Task: estimate the rev-vdW-DF2 result for an ordered monolayer of the phosphonic acid C8H19O3P (R-PO(OH)2 → RPO3* + H2, R = octyl) on (0001) face of bare ruthenium (3.97 molecules per nm², 1 per cell).
Answer: total number of gauche linkages in the tails 0 per cell, mean number of adsorbate–substrate bonds 3 per molecule and average O(molecule)–Ru(surface) bond distance 2.04 Å

Q: What does rev-vdW-DF2 give for an ordered monolayer of the phosphonic acid C12H27O3P (R-PO(OH)2 → RPO3* + H2, R = dodecyl) on (110) face of bare tungsten (4.72 molecules per nm², 1 per cell)?
A: The total number of gauche linkages in the tails is 0 per cell, the mean number of adsorbate–substrate bonds is 3 per molecule and the average O(molecule)–W(surface) bond distance is 2.05 Å.

Q: What does rev-vdW-DF2 give for an ordered monolayer of the thiol C11H24OS (R-SH → RS* + ½ H2, R = 11-hydroxyundecyl) on (100) face of bare copper (4.51 molecules per nm², 2 per cell) (remark: without the metal adatoms that real thiolates bind)?
A: The total number of gauche linkages in the tails is 0 per cell, the mean number of adsorbate–substrate bonds is 4 per molecule and the average S(molecule)–Cu(surface) bond distance is 2.37 Å.

Task: estimate the rev-vdW-DF2 result for an ordered monolayer of the alcohol C12H26O (R-OH → RO* + H*, R = dodecyl, H* on a surface anion) on bare α-Al2O3(0001) slab (5.11 molecules per nm², 1 per cell).
Answer: total number of gauche linkages in the tails 0 per cell, mean number of adsorbate–substrate bonds 1 per molecule and adsorbate–substrate bond distance r(O–Al) 1.71 Å

Task: estimate the rev-vdW-DF2 result for an ordered monolayer of the thiol C11H24OS (R-SH → RS* + ½ H2, R = 11-hydroxyundecyl) on bare (100) surface of TiN (3.2 molecules per nm², 2 per cell).
Answer: total number of gauche linkages in the tails 0 per cell, mean number of adsorbate–substrate bonds 2 per molecule and average S(molecule)–Ti(surface) bond distance 2.64 Å

Q: What does rev-vdW-DF2 give for an ordered monolayer of the carboxylic acid C11H5F17O2 (R-COOH → RCOO* + H*, R = 1H,1H,2H,2H-perfluorodecyl, H* on a surface anion) on bare anatase TiO2(101) slab (3.45 molecules per nm², 2 per cell)?
A: The total number of gauche linkages in the tails is 0 per cell, the mean number of adsorbate–substrate bonds is 1.5 per molecule and the average O(molecule)–Ti(surface) bond distance is 2.05 Å.

Task: estimate the rev-vdW-DF2 result for an ordered monolayer of the thiol C6H5F9S (R-SH → RS* + H*, R = 1H,1H,2H,2H-perfluorohexyl, H* on a surface anion) on (001) face of bare monoclinic WO3 (1.84 molecules per nm², 1 per cell) (remark: protons moved, so the layer isn't quite the equation's product).
Answer: total number of gauche linkages in the tails 0 per cell, mean number of adsorbate–substrate bonds 1 per molecule and adsorbate–substrate bond distance r(S–W) 2.84 Å

Q: What does rev-vdW-DF2 give for an ordered monolayer of the thiol C11H24S (R-SH → RS* + H*, R = undecyl, H* on a surface anion) on bare (111) surface of Cu2O (4.84 molecules per nm², 3 per cell) (remark: a non-stoichiometric surface may be more stable; the molecules pull a cation off the surface, and may etch it)?
A: The total number of gauche linkages in the tails is 0 per cell, the mean number of adsorbate–substrate bonds is 2 per molecule and the average S(molecule)–Cu(surface) bond distance is 2.16 Å.

Q: What does rev-vdW-DF2 give for an ordered monolayer of the carboxylic acid C9H18O2 (R-COOH → RCOO* + ½ H2, R = octyl) on (0001) face of bare cobalt (5.44 molecules per nm², 2 per cell)?
A: The total number of gauche linkages in the tails is 0 per cell, the mean number of adsorbate–substrate bonds is 2 per molecule and the average O(molecule)–Co(surface) bond distance is 1.98 Å.

Q: What does rev-vdW-DF2 give for an ordered monolayer of the phosphonic acid C4H11O3P (R-PO(OH)2 → RPO3H* + H*, R = butyl, H* on a surface anion) on (001) face of bare monoclinic HfO2 (2.53 molecules per nm², 2 per cell) (remark: protons moved, so the layer isn't quite the equation's product; includes a rearrangement of the surface)?
A: The total number of gauche linkages in the tails is 0 per cell, the mean number of adsorbate–substrate bonds is 4 per molecule and the average O(molecule)–Hf(surface) bond distance is 2.25 Å.

Q: What does rev-vdW-DF2 give for an ordered monolayer of the amine C12H27N (R-NH2 → RNH2*, R = dodecyl) on (110) face of bare molybdenum (3.58 molecules per nm², 1 per cell)?
A: The total number of gauche linkages in the tails is 0 per cell, the mean number of adsorbate–substrate bonds is 1 per molecule and the adsorbate–substrate bond distance r(N–Mo) is 2.31 Å.

Task: estimate the rev-vdW-DF2 result for an ordered monolayer of the alkene C6H12 (Si-H* + R-CH=CH2 → Si-CH2CH2R*, R = butyl) on H-terminated Si(111) (one H per surface Si atom) (5.21 molecules per nm², 2 per cell).
Answer: total number of gauche linkages in the tails 0 per cell, mean number of adsorbate–substrate bonds 1 per molecule and average C(molecule)–Si(surface) bond distance 1.92 Å